First-principles data

PET-OMat-S (machine-learned potential) predicts that FeNi2Pt (P4/mmm) has a mixing enthalpy with respect to Pm-3m FeNi3 and Pm-3m FePt3 of -46.17 meV/atom.